Simulation summary

| formula | case | method | remark | result |
|---|---|---|---|---|
| Si(100)(2×1)-Cl (one Cl atop each dimer atom) with 6.8 F per nm² substituted for Cl | reaction Cl(surface) + HF(g) → F(surface) + HCl(g), 1.18 nm² cell | RPBE//r²SCAN+rVV10 | r2SCAN+rVV10 missed its lab check on metals | integral reaction energy at this coverage, averaged from zero coverage -0.23 eV; mean differential reaction energy over the coverage step from 5.1 per nm² to this coverage -0.18 eV |
| initially bare Al(100), after adsorbing 25.1 F per nm² | reaction HF(g) → F(surface) + 1/2 H2(g), 1.27 nm² cell | r²SCAN+rVV10 | this method missed its lab check; a rebuilt layer, which a real surface needn't reach | integral reaction energy at this coverage, averaged from zero coverage -2.20 eV |
| initially clean β-Si3N4(10-10) surface after adsorption of 3.0 HF molecules per nm² | reaction HF(g) → HF(surface, split or whole), 1.32 nm² cell | HSE06//r²SCAN+rVV10 | not checked against measurements; a rebuilt layer, which a real surface needn't reach | integral reaction energy at this coverage, averaged from zero coverage -4.68 eV; mean differential reaction energy over the coverage step from 2.3 per nm² to this coverage -4.37 eV |
| N/Cu(111) with 1.5 N atoms nm⁻² adsorbed on the originally clean surface | reaction N(g) → N(surface), 0.66 nm² cell | RPBE//r²SCAN+rVV10 | r2SCAN+rVV10 missed its lab check | integral reaction energy at this coverage, averaged from zero coverage -3.18 eV |
| initially bare amorphous HfO2, after replacing 7.5 O per nm² by 2 F each | reaction O(surface) + 2 HF(g) → 2 F(surface) + H2O(g), 1.20 nm² cell | HSE06//r²SCAN+rVV10 | not checked against measurements; a rebuilt layer, which a real surface needn't reach; one patch of a glass that a learned potential made; the slab may be too thin | integral reaction energy at this coverage, averaged from zero coverage -1.69 eV; mean differential reaction energy over the coverage step from 5.0 per nm² to this coverage -1.25 eV |